DFT results

According to r2SCAN, Ca3Ti2VO9 [Cmcm] has a largest on-site spin moment of 0.940 Bohr magnetons.

According to HSE06, CrNbO4 [Cmmm] (↑↓↑↓ spin stacking of (010) planes) has a largest on-site spin moment of 2.467 Bohr magnetons.